Simulation summary

| Crystal | System | Method | Remark | Result |
|---|---|---|---|---|
| Y2Si2O7 in the amorphous state | one Ar atom, at rest in the lowest-energy site of one cell, centered 2.56 Å from the nearest atom of the pristine glass, shortest contact Ar–O 2.74 Å | r2SCAN+rVV10 | a learned potential made the glass | harmonic wavenumber of the guest with the glass held still (highest mode) 180 cm-1; harmonic wavenumber of the guest with the glass held still (2nd highest mode) 150 cm-1; harmonic wavenumber of the guest with the glass held still (3rd highest mode) 80 cm-1 |
| TiSi2O6 in the amorphous state | one CH4 molecule, at rest in the lowest-energy site of one cell, centered 2.75 Å from the nearest atom of the pristine glass, shortest contact H–O 2.48 Å | r2SCAN+rVV10 | a learned potential made the glass; bonds of the glass change; counted from a lower form of the glass | harmonic wavenumber of the guest with the glass held still (7th highest mode) 1350 cm-1; harmonic wavenumber of the guest with the glass held still (8th highest mode) 1320 cm-1; harmonic wavenumber of the guest with the glass held still (9th highest mode) 1300 cm-1; harmonic wavenumber of the guest with the glass held still (10th highest mode) 360 cm-1; harmonic wavenumber of the guest with the glass held still (11th highest mode) 300 cm-1; harmonic wavenumber of the guest with the glass held still (12th highest mode) 270 cm-1 |
| amorphous As2Se3 | one N2 molecule, at one cell's bottleneck, centred 2.19 Å from the nearest atom of the undisturbed glass, closest contact N to As 2.99 Å, at the transition state | r2SCAN+rVV10 | a learned potential made the glass; what the saddle joins is unconfirmed; the barrier is only a lower bound for its path | harmonic wavenumber of the guest with the glass held still (highest mode) 2450 cm-1; harmonic wavenumber of the guest with the glass held still (2nd highest mode) 190 cm-1; harmonic wavenumber of the guest with the glass held still (3rd highest mode) 160 cm-1; harmonic wavenumber of the guest with the glass held still (4th highest mode) 140 cm-1; harmonic wavenumber of the guest with the glass held still (5th highest mode) 120 cm-1 |
| Si40O70 model of amorphous SiOₓ with x = 1.75 | one N2 molecule, at one cell's bottleneck, in a ring of 7 Si and 7 O atoms, centred 1.96 Å from the nearest atom of the undisturbed glass, closest contact N to O 2.54 Å, at the transition state | r2SCAN+rVV10 | the glass is a bond-switching model | harmonic wavenumber of the guest with the glass held still (highest mode) 2480 cm-1; harmonic wavenumber of the guest with the glass held still (2nd highest mode) 290 cm-1; harmonic wavenumber of the guest with the glass held still (3rd highest mode) 260 cm-1; harmonic wavenumber of the guest with the glass held still (4th highest mode) 180 cm-1; harmonic wavenumber of the guest with the glass held still (5th highest mode) 140 cm-1 |
| GeSe2 in the amorphous state | one H2O molecule, at one cell's bottleneck, in a ring of 10 Ge and 10 Se atoms, centred 2.46 Å from the nearest atom of the undisturbed glass, closest contact H to Se 2.33 Å, at the transition state | r2SCAN+rVV10 | a learned potential made the glass; one of the path's saddles is unconfirmed, so the barrier may be too low | harmonic wavenumber of the guest with the glass held still (highest mode) 3780 cm-1; harmonic wavenumber of the guest with the glass held still (2nd highest mode) 3570 cm-1; harmonic wavenumber of the guest with the glass held still (3rd highest mode) 1550 cm-1; harmonic wavenumber of the guest with the glass held still (4th highest mode) 390 cm-1; harmonic wavenumber of the guest with the glass held still (5th highest mode) 330 cm-1; harmonic wavenumber of the guest with the glass held still (6th highest mode) 250 cm-1 |
| LaAlO3 in the amorphous state | one H2 molecule, TS geometry at one supercell's bottleneck, centred 1.73 Å from the nearest atom of the empty host, with a closest H–O contact of 1.53 Å | r2SCAN+rVV10 | a learned potential made the glass; bonds of the glass change; for the intact gas, which may also react with the glass; the gas reacts beyond the saddle | harmonic wavenumber of the guest with the glass held still (highest mode) 3350 cm-1; harmonic wavenumber of the guest with the glass held still (2nd highest mode) 1480 cm-1; harmonic wavenumber of the guest with the glass held still (3rd highest mode) 990 cm-1; harmonic wavenumber of the guest with the glass held still (4th highest mode) 840 cm-1; harmonic wavenumber of the guest with the glass held still (5th highest mode) 650 cm-1 |
| WO3 in the amorphous state | one N2 molecule, at rest in the lowest-energy site of one cell, centered 3.02 Å from the nearest atom of the pristine glass, shortest contact N–W 2.62 Å | r2SCAN+rVV10 | a learned potential made the glass; its cells are open ones, with large voids | harmonic wavenumber of the guest with the glass held still (highest mode) 2510 cm-1; harmonic wavenumber of the guest with the glass held still (2nd highest mode) 230 cm-1; harmonic wavenumber of the guest with the glass held still (3rd highest mode) 180 cm-1; harmonic wavenumber of the guest with the glass held still (4th highest mode) 120 cm-1; harmonic wavenumber of the guest with the glass held still (5th highest mode) 80 cm-1; harmonic wavenumber of the guest with the glass held still (6th highest mode) 60 cm-1 |
| amorphous Y2O3 | one He atom, at one cell's lowest site, centred 2.35 Å from the nearest atom of the undisturbed glass, closest contact He to Y 2.45 Å, at rest | r2SCAN+rVV10 | a learned potential made the glass | harmonic wavenumber of the guest with the glass held still (highest mode) 370 cm-1; harmonic wavenumber of the guest with the glass held still (2nd highest mode) 270 cm-1; harmonic wavenumber of the guest with the glass held still (3rd highest mode) 220 cm-1 |
| normal-density SiO2 continuous random network generated by bond switching | one HF molecule, at rest in the lowest-energy site of one cell, centered 2.7 Å from the nearest atom of the pristine glass, shortest contact H–O 1.76 Å | r2SCAN+rVV10 | the glass is a bond-switching model | harmonic wavenumber of the guest with the glass held still (highest mode) 3640 cm-1; harmonic wavenumber of the guest with the glass held still (2nd highest mode) 700 cm-1; harmonic wavenumber of the guest with the glass held still (3rd highest mode) 540 cm-1; harmonic wavenumber of the guest with the glass held still (4th highest mode) 180 cm-1; harmonic wavenumber of the guest with the glass held still (5th highest mode) 130 cm-1; harmonic wavenumber of the guest with the glass held still (6th highest mode) 60 cm-1 |